{"compound": "FeIn3Pt12", "space_group": "P4/mmm", "method": "DFT (r2SCAN)", "density of states within about 0.4 eV of the Fermi level [states/eV per atom]": 0.626, "spin polarisation near the Fermi level [%]": 3.05, "largest spin moment on one atom [μB]": 3.635}
{"compound": "BrClZr", "space_group": "R3m", "system": "2D slab, 2 layers thick", "method": "HSE06+D3(BJ)", "mean electron mass [electron masses]": 0.79}
{"compound": "nickel diselenite", "space_group": "C2/c", "system": "neutral O vacancy (VO) (site 1 of 3), 32 atoms per supercell", "method": "PBEsol+DMFT", "largest lasting moment of a d shell in the paramagnet [μB]": 1.891, "largest instantaneous moment of a d shell [μB]": 1.923}
{"compound": "Ba3Ir2O9Sc", "space_group": "P-3m1", "system": "K replacing Ba (KBa) (site 1 of 2), 1 out of 6", "method": "HSE03", "net spin moment of the cell [μB]": 7, "largest spin moment on one atom [μB]": 1.045}
{"compound": "In2Mg9Sn", "space_group": "P4/mmm", "method": "DFT (r2SCAN)", "density of states within about 0.4 eV of the Fermi level [states/eV per atom]": 0.377}
{"compound": "Cr10ReW", "space_group": "P-1", "method": "HISS+SOC", "density of states within about 0.4 eV of the Fermi level [states/eV per atom]": 0.400}
{"compound": "As3Co3NiS5", "space_group": "R3", "system": "neutral S vacancy (VS) (site 2 of 3), 24 atoms per supercell", "method": "hybrid DFT (HSE06)", "density of states within about 0.4 eV of the Fermi level [states/eV per atom]": 0.345}
{"compound": "CdMgTe4Zn2", "space_group": "P3m1", "method": "DFT (r2SCAN)", "mean electron mass [electron masses]": 0.13}